crystal; case; functional; remark; result
polar orthorhombic (Pca21) ZrO2 with Ce on 9.38% of the cation sites; stress-free, one quasi-random Zr29Ce3O64 cell, lowest unconstrained path found for polarization reversal in 32 formula units; HSE06 on r2SCAN+rVV10 geometries; -; calculated E_g (at the transition state) 3.97 eV
wurtzite GaN with Y on 8.33% of the cation sites; (0001) film at +2% biaxial strain, one quasi-random Ga44Y4N48 cell, uniform polarization reversal through the layered hexagonal structure; HSE06 on r2SCAN+rVV10 geometries; -; calculated E_g (at the transition state) 2.76 eV
tetragonal (P42/nmc) phase of Hf0.5Zr0.5O2 doped with Ga on 12.5% of cation sites, with 3.12% of the O sites vacant for charge compensation; clamped to the polar phase's (001) plane at -2% biaxial strain, in its own lowest orientation, one quasi-random Hf14Zr14Ga4O62 cell; HSE06 on r2SCAN+rVV10 geometries; "not checked against measurements; the tetragonal cell is distorted, and is tetragonal only on average"; calculated E_g (counting any defect levels) 5.34 eV
AbA CaC configuration of single-layer MoSSe atop single-layer WSe2 with the S face of the S-Mo-Se sandwich in contact; sites lettered from the bottom, anions in capitals, strained to a common lattice; rev-vdW-DF2 with spin-orbit coupling; not checked against measurements; calculated E_g 0.38 eV
sphalerite-type AlN with Hf occupying 18.8% of the cation sublattice and compensating vacancies occupying 6.25% of it; stress-free, one quasi-random Al36Hf9N48 cell; HSE06 on r2SCAN+rVV10 geometries; this method missed its lab check; calculated E_g (counting any defect levels) 2.68 eV
layered hexagonal (held flat) AlN with B on 4.17% of the cation sites; clamped to the wurtzite phase's (0001) plane at -1% biaxial strain, one quasi-random Al46B2N48 cell; HSE06 on r2SCAN+rVV10 geometries; this method missed its lab check; calculated E_g (counting any defect levels) 4.93 eV
tetragonal (P42/nmc) HfO2 doped with 12.5 at.% Ti (cation basis); clamped to the polar phase's (111) plane at -2% biaxial strain, in its own lowest orientation, one quasi-random Hf28Ti4O64 cell; HSE06 on r2SCAN+rVV10 geometries; "not checked against measurements; the tetragonal cell is distorted, and is tetragonal only on average; the atoms moved further after the cell was relaxed, which leaves some stress"; calculated E_g (counting any defect levels) 4.72 eV
polar orthorhombic (Pca21) HfO2 with Zr on 25% of the cation sites, with the dopants filling adjacent cation planes in turn, normal to the polar phase's c axis; stress-free, Hf24Zr8O64 cell; HSE; -; calculated E_g (counting any defect levels) 5.76 eV
Sc-doped layered hexagonal GaN (33.3% of cation sites, layers held flat); clamped to the wurtzite phase's (0001) plane at +3% biaxial strain, one quasi-random Ga32Sc16N48 cell; r²SCAN; the same calculation in HSE06 missed its lab check; calculated E_g (counting any defect levels) 2.19 eV
Sn-doped non-polar orthorhombic HfO2 (Pbcn), Sn on 3.12% of cation sites, 1.56% of O sites vacant and uncompensated; stress-free, one quasi-random Hf31SnO63 cell; r2SCAN+rVV10; not checked against measurements; calculated E_g (counting any defect levels) 3.63 eV
yttrium- and molybdenum-doped TiO2 anatase (2 Y and 1 Mo in place of titanium in 8 formula units); lowest arrangement found, stress-free, space group P1; r2SCAN+rVV10; "not checked against measurements; the anatase cell is partly reconstructed"; calculated E_g 2.55 eV
magnesium- and niobium-codoped wurtzite GaN, with 25% and 12.5% of cation sites occupied, respectively; stress-free, one quasi-random Ga30Mg12Nb6N48 cell; GGA-PBEsol; the same calculation in HSE06 missed its lab check; calculated E_g (counting any defect levels) 1.28 eV
layered hexagonal (held flat) GaN with Sc on 41.7% of the cation sites, with the dopants filling whole columns along c; stress-free, Ga28Sc20N48 cell; r²SCAN; the same calculation in HSE06 missed its lab check; calculated E_g (counting any defect levels) 1.96 eV
polar orthorhombic (Pca21) ZrO2 with Y on 6.25% of the cation sites and compensating vacancies on 1.56% of the O sites; (111) film at +1% biaxial strain, one quasi-random Zr30Y2O63 cell, uniform polarization reversal with the polar and spacer layers swapping roles; HSE06 on r2SCAN+rVV10 geometries; -; calculated E_g (at the transition state) 5.12 eV
monoclinic (P21/c) ZrO2 with Sc on 6.25% of the cation sites and compensating vacancies on 1.56% of the O sites; clamped to the polar phase's (001) plane at 0% biaxial strain, in its own lowest orientation, one quasi-random Zr30Sc2O63 cell; r²SCAN; not checked against measurements; calculated E_g (counting any defect levels) 3.95 eV
La-doped layered hexagonal Ga0.75Sc0.25N (8.33% of cation sites, layers held flat); stress-free, one quasi-random Ga32Sc12La4N48 cell; GGA-PBEsol; the same calculation in HSE06 missed its lab check; calculated E_g (counting any defect levels) 1.28 eV